r²SCAN+U+rVV10 gives caledonite Pb₅Cu₂(CO₃)(SO₄)₃(OH)₆ a formation energy of -1.42 eV atom⁻¹.
r2SCAN predicts that Ti₂RuSi₂ in P4/mbm has a formation energy of -0.83 eV atom⁻¹.
r2SCAN gives WRh₅Ir₄ in P1 a formation energy of -0.12 eV atom⁻¹.
r²SCAN+rVV10 gives TaSeBr in C2/m a formation energy of -0.95 eV atom⁻¹.
r2SCAN predicts that SrAu₁₂ in I4/mmm has a formation energy of -0.21 eV atom⁻¹.
r2SCAN predicts that Ba₂YTiO₆ in Fm3̄m has a formation energy of -3.22 eV atom⁻¹.
r2SCAN gives PtAgTlH6 in P312 a formation energy of 0.01 eV atom⁻¹.
r2SCAN gives Ca₂RuPtSn₄ in Amm2 a formation energy of -0.62 eV atom⁻¹.
r2SCAN gives Cd₂ScTaO₆ in P2₁/c a formation energy of -2.60 eV atom⁻¹.
r2SCAN gives CaThB8 in Cmmm a formation energy of -0.57 eV atom⁻¹.
r²SCAN+U gives Ba3Sc2PuO9 in P-3m1 a formation energy of -3.39 eV atom⁻¹.
r2SCAN gives RhPtZn₄Si₂ in P6̄m2 a formation energy of -0.42 eV atom⁻¹.
r2SCAN gives SrCa₂MgAu₄ in R3̄m a formation energy of -0.72 eV atom⁻¹.
r2SCAN gives TlTm(SO₄)₂ in C2/m a formation energy of -2.08 eV atom⁻¹.
r²SCAN+U predicts that MnP₃O₉ in Pccn has a formation energy of -2.35 eV atom⁻¹.
r2SCAN gives Cr₉CoB₆ in I4/m a formation energy of -0.27 eV atom⁻¹.
r2SCAN gives LaNiRhB₂C in I4̄m2 a formation energy of -0.60 eV atom⁻¹.
r²SCAN+rVV10 predicts that CsAs₂S₄ in P1̄ has a formation energy of -0.52 eV atom⁻¹.
r2SCAN predicts that YMg2In in P4/mmm has a formation energy of -0.35 eV atom⁻¹.
r²SCAN+U gives BaVO₃ in C222₁ a formation energy of -2.91 eV atom⁻¹.
r2SCAN predicts that Cs3PdF6 in P4/mnc has a formation energy of -2.45 eV atom⁻¹.
r²SCAN+U gives FeP₂O₇ in P2₁ a formation energy of -2.06 eV atom⁻¹.
r²SCAN+rVV10 predicts that La₅Ga₂Bi₂ in Cmce has a formation energy of -0.89 eV atom⁻¹.
r2SCAN gives AgBiO(SeO₄) in C2/c a formation energy of -0.73 eV atom⁻¹.
r2SCAN predicts that Y₂Cu₄ZnGe₃ in P4̄m2 has a formation energy of -0.52 eV atom⁻¹.
r2SCAN gives Cs2RbPuO5 in Immm a formation energy of -2.24 eV atom⁻¹.
r2SCAN gives Rb₂ZnCl₂F₂ in I4/mmm a formation energy of -2.36 eV atom⁻¹.
r2SCAN gives HfFeCo2 in R-3m a formation energy of -0.22 eV atom⁻¹.
r2SCAN predicts that Li₃Mg₂ReO₆ in C2/m has a formation energy of -2.32 eV atom⁻¹.
r²SCAN+rVV10 predicts that NH₄Eu(SO₄)₂ in P2₁/c has a formation energy of -1.61 eV atom⁻¹.
r2SCAN gives RuGe2 in C2/m a formation energy of -0.23 eV atom⁻¹.
r2SCAN gives Y₁₁Co₄Al₉ in Cmmm a formation energy of -0.38 eV atom⁻¹.